Computed values

* gaseous ZrMe2, name: dimethylzirconium: r2SCAN-D4//ωB97X-D3(BJ) (remark: the singlet is spin-contaminated, so the true gap may differ much; a ground state's spin is unsure) singlet energy relative to the triplet (without ZPE) 0.08 eV
* gaseous IrI4⁻, triplet, anion of: iridium tetraiodide: r2SCAN-D4//ωB97X-D3(BJ) (remark: a ground state's spin is unsure) singlet energy relative to the triplet (without ZPE) 0.31 eV
* gaseous TiO, name: titanium monoxide: PBE0-D3(BJ)//ωB97X-D3(BJ) (remark: the singlet is spin-contaminated, so the true gap is probably about twice this) singlet energy relative to the triplet (without ZPE) 0.34 eV
* gaseous Zr(OtBu)⁻, triplet, anion of: (tert-butoxo)zirconium: r2SCAN-D4//ωB97X-D3(BJ) (remark: the singlet is spin-contaminated, so the true gap is probably about twice this) singlet energy relative to the triplet (without ZPE) 0.14 eV
* gaseous AsS⁻, triplet, anion of: arsenic monosulfide: PBE0-D3(BJ)//ωB97X-D3(BJ) (remark: the singlet is spin-contaminated, so the true gap is probably about twice this) singlet energy relative to the triplet (without ZPE) 0.22 eV
* gaseous NS⁻, triplet, anion of: nitrogen monosulfide: ωB97M-V//ωB97X-D3(BJ) (remark: the singlet is spin-contaminated, so the true gap is probably about twice this) singlet energy relative to the triplet (without ZPE) 0.39 eV
* gaseous FeI2(CO)3, name: tricarbonyldiiodoiron: ωB97M-V//ωB97X-D3(BJ) (remark: a ground state's spin is unsure) singlet energy relative to the triplet (without ZPE) 0.07 eV, electronic energy of the quintet relative to the triplet 0.08 eV
* gaseous TiCp2Cl⁻, triplet, anion of: chlorobis(cyclopentadienyl)titanium: PBE0-D3(BJ)//ωB97X-D3(BJ) (remark: the singlet is spin-contaminated, so the true gap may differ much) singlet energy relative to the triplet (without ZPE) 0.22 eV
* gaseous Ni(NMe2)⁺, triplet, cation of: (dimethylamido)nickel: ωB97M-V//ωB97X-D3(BJ) (remark: the singlet is spin-contaminated, so the true gap is probably about twice this) singlet energy relative to the triplet (without ZPE) 0.08 eV
* gaseous WF4(OH)⁻, triplet, anion of: tetrafluoro(hydroxo)tungsten: B2GP-PLYP-D3(BJ)//ωB97X-D3(BJ) (remark: the singlet is spin-contaminated, so the true gap may differ much; a ground state's spin is unsure) singlet energy relative to the triplet (without ZPE) 0.19 eV
* gaseous Pt(OH)2, name: dihydroxoplatinum: PBE0-D3(BJ)//ωB97X-D3(BJ) (remark: the singlet is spin-contaminated, so the true gap may differ much; a ground state's spin is unsure) singlet energy relative to the triplet (without ZPE) 0.07 eV
* gaseous MoCl3(NCMe)2⁺, triplet, cation of: bis(acetonitrile)trichloromolybdenum: ωB97M-V//ωB97X-D3(BJ) (remark: the singlet is spin-contaminated, so the true gap is probably about twice this) singlet energy relative to the triplet (without ZPE) 0.35 eV
* gaseous PtOBr⁺, triplet, cation of: bromooxoplatinum: r2SCAN-D4//ωB97X-D3(BJ) (remark: the singlet is spin-contaminated, so the true gap may differ much) singlet energy relative to the triplet (without ZPE) 0.48 eV
* gaseous Si(NHSiMe3)⁻, triplet, anion of: (trimethylsilylamido)silicon: PBE0-D3(BJ)//ωB97X-D3(BJ) (remark: the singlet is spin-contaminated, so the true gap may differ much; a ground state's spin is unsure) singlet energy relative to the triplet (without ZPE) 0.12 eV
* gaseous MoMeF2⁺, triplet, cation of: difluoro(methyl)molybdenum: r2SCAN-D4//ωB97X-D3(BJ) (remark: the singlet is spin-contaminated, so the true gap is probably about twice this) singlet energy relative to the triplet (without ZPE) 0.30 eV
* gaseous RuI(CO)⁻, triplet, anion of: carbonyliodoruthenium: PBE0-D3(BJ)//ωB97X-D3(BJ) (remark: the singlet is spin-contaminated, so the true gap is probably about twice this) singlet energy relative to the triplet (without ZPE) 0.35 eV